Relaxed structures from a DFT study of these cases:
- interstitial C in Zr (P63/mmc)
- a neutral Zr vacancy in Zr (P63/mmc)
- C trapped at a vacancy in Zr (P63/mmc)
- C migration by the interstitial mechanism in Zr (P63/mmc)

They can include metastable forms, forms that only their symmetry keeps from distorting, and reference structures, such as a clean host or a free molecule. Many lattices were held, and may come from another functional. Learned potentials proposed many of the starting structures, and made any amorphous part.

A supercell (1 C and 96 Zr atoms), relaxed in r2SCAN:
97
Lattice="12.9792 0 0 -6.4896 11.2403 0 0 0 15.4665" pbc="T T T"
Zr -0.027 1.889 1.264
Zr 3.244 1.859 1.279
Zr 6.515 1.889 1.262
Zr 9.732 1.874 1.286
Zr -1.625 4.685 1.286
Zr 1.62 4.694 1.281
Zr 4.87 4.693 1.284
Zr 8.109 4.685 1.287
Zr -3.247 7.465 1.262
Zr 0.004 7.486 1.283
Zr 3.243 7.494 1.28
Zr 6.482 7.488 1.283
Zr -4.856 10.313 1.278
Zr -1.638 10.312 1.272
Zr 1.63 10.302 1.283
Zr 4.855 10.301 1.281
C 3.245 0 2.578
Zr 1.638 0.928 3.883
Zr 4.854 0.928 3.877
Zr 8.122 0.938 3.875
Zr 11.349 0.938 3.874
Zr 9.736 3.745 3.877
Zr -0.005 3.754 3.873
Zr 3.247 3.777 3.895
Zr 6.497 3.752 3.873
Zr -1.621 6.546 3.876
Zr 8.109 6.547 3.873
Zr 1.624 6.556 3.871
Zr 4.87 6.556 3.87
Zr -3.245 9.383 3.877
Zr 0.026 9.351 3.892
Zr 3.246 9.365 3.872
Zr 6.464 9.352 3.894
Zr -0.016 1.883 6.45
Zr 6.5 1.881 6.449
Zr -3.247 7.481 6.449
Zr 3.244 7.493 6.438
Zr 3.245 1.889 6.455
Zr 9.732 1.876 6.455
Zr -1.627 4.683 6.455
Zr 1.616 4.685 6.454
Zr 4.87 4.687 6.454
Zr 8.113 4.683 6.452
Zr -0.003 7.49 6.454
Zr 6.488 7.492 6.453
Zr -4.882 10.297 6.455
Zr -1.614 10.298 6.452
Zr 1.622 10.306 6.454
Zr 4.861 10.308 6.454
Zr 1.622 0.938 9.023
Zr 4.869 0.936 9.022
Zr 8.114 0.936 9.026
Zr 11.358 0.937 9.026
Zr 0 3.747 9.027
Zr 3.247 3.746 9.033
Zr 6.492 3.746 9.025
Zr 9.735 3.746 9.03
Zr -1.623 6.555 9.026
Zr 1.625 6.558 9.023
Zr 4.867 6.557 9.025
Zr 8.113 6.555 9.025
Zr -3.245 9.366 9.022
Zr -0.002 9.367 9.031
Zr 3.244 9.364 9.023
Zr 6.49 9.366 9.033
Zr 0 1.873 11.592
Zr 3.243 1.875 11.601
Zr 6.488 1.874 11.59
Zr 9.733 1.876 11.6
Zr -1.625 4.683 11.601
Zr 1.622 4.685 11.597
Zr 4.866 4.685 11.598
Zr 8.112 4.683 11.598
Zr -3.247 7.495 11.59
Zr -0.001 7.493 11.597
Zr 3.243 7.494 11.593
Zr 6.487 7.495 11.598
Zr -4.87 10.305 11.601
Zr -1.623 10.303 11.599
Zr 1.62 10.303 11.597
Zr 4.864 10.303 11.597
Zr 1.614 0.943 14.171
Zr 4.882 0.944 14.167
Zr 8.117 0.932 14.169
Zr 11.356 0.933 14.169
Zr 0.002 3.75 14.169
Zr 6.491 3.748 14.169
Zr 9.735 3.746 14.185
Zr 3.247 3.76 14.174
Zr -1.618 6.555 14.169
Zr 1.626 6.557 14.168
Zr 4.866 6.557 14.171
Zr 8.109 6.554 14.169
Zr -3.246 9.352 14.168
Zr 0.014 9.357 14.173
Zr 3.246 9.363 14.168
Zr 6.478 9.359 14.173

A supercell (1 C and 95 Zr atoms), relaxed in r2SCAN:
96
Lattice="12.9792 0 0 -6.4896 11.2403 0 0 0 15.4665" pbc="T T T"
Zr -0.014 1.871 1.296
Zr 3.199 1.877 1.28
Zr 6.493 1.862 1.283
Zr 9.711 1.87 1.267
Zr 1.6 4.646 1.272
Zr -1.666 4.692 1.328
Zr 4.863 4.686 1.283
Zr 8.103 4.679 1.286
Zr -3.252 7.492 1.293
Zr -0.015 7.499 1.294
Zr 3.236 7.508 1.281
Zr 6.48 7.495 1.283
Zr -4.885 10.267 1.331
Zr -1.63 10.288 1.294
Zr 1.62 10.303 1.31
Zr 4.851 10.29 1.264
Zr 11.328 0.917 3.797
Zr 1.609 0.933 3.87
Zr 4.873 0.924 3.86
Zr 8.116 0.941 3.875
Zr -0.007 3.738 3.866
Zr 6.477 3.744 3.864
Zr 9.723 3.723 3.873
Zr 3.26 3.755 3.865
Zr 4.865 6.544 3.864
Zr -1.626 6.56 3.875
Zr 1.62 6.563 3.858
Zr 8.11 6.555 3.855
Zr -3.244 9.361 3.875
Zr 0 9.365 3.874
Zr 3.251 9.365 3.873
Zr 6.462 9.364 3.872
Zr -0.025 1.863 6.439
Zr 3.247 1.879 6.438
Zr 6.49 1.875 6.444
Zr -1.627 4.69 6.447
Zr 1.626 4.683 6.437
Zr 4.865 4.684 6.449
Zr 8.106 4.681 6.443
Zr -3.249 7.492 6.444
Zr 0.001 7.493 6.445
Zr 3.248 7.495 6.442
Zr 6.483 7.492 6.445
Zr -4.868 10.299 6.448
Zr -1.624 10.304 6.446
Zr 9.749 1.861 6.455
Zr 1.616 10.302 6.455
Zr 4.863 10.325 6.454
Zr 1.622 0.944 9.003
Zr 4.876 0.932 9.014
Zr 8.133 0.951 9.029
Zr 0.005 3.743 9.004
Zr 3.254 3.749 9.023
Zr 9.735 3.727 9.024
Zr 6.482 3.75 9.019
Zr 4.869 6.545 9.019
Zr -1.621 6.558 9.013
Zr 1.628 6.565 9.011
Zr 8.116 6.557 9.022
Zr -3.243 9.365 9.013
Zr 0.006 9.369 9.022
Zr 3.268 9.375 9.026
Zr 6.472 9.373 9.025
Zr 11.36 0.935 9.108
Zr 0.038 1.896 11.56
Zr 3.261 1.857 11.583
Zr 6.51 1.875 11.595
Zr -1.635 4.697 11.568
Zr 1.616 4.712 11.581
Zr 4.88 4.693 11.606
Zr 8.122 4.68 11.595
Zr -3.239 7.498 11.584
Zr -0.001 7.504 11.593
Zr 3.257 7.515 11.595
Zr 6.492 7.507 11.597
Zr -4.864 10.29 11.566
Zr -1.616 10.297 11.594
Zr 1.638 10.313 11.589
Zr 9.761 1.884 11.653
Zr 4.885 10.324 11.653
Zr 1.629 0.892 14.164
Zr 4.892 0.914 14.154
Zr 8.133 0.895 14.173
Zr 3.188 3.713 14.155
Zr 6.513 3.737 14.169
Zr -0.033 3.772 14.158
Zr 9.761 3.772 14.177
Zr -1.629 6.564 14.167
Zr 1.62 6.588 14.151
Zr 4.872 6.582 14.169
Zr 8.119 6.558 14.166
Zr -3.246 9.351 14.167
Zr 0.017 9.374 14.176
Zr 3.221 9.405 14.173
Zr 6.524 9.375 14.176
C 1.543 2.763 15.428
